crystal & case & functional & remark & segregation energy ΔE$_{seg}$ from a bulk Mo substitutional site (negative if bound) [eV] \\
\hline
Sn at the Σ7 [$\bar{1}$11] symmetric tilt boundary with a (321) boundary plane in bcc Mo & Mo-site substitution, d = 2.3 Å from the GB plane, GB area per solute 0.93 nm² & r2SCAN & this method missed its lab check & -0.47 \\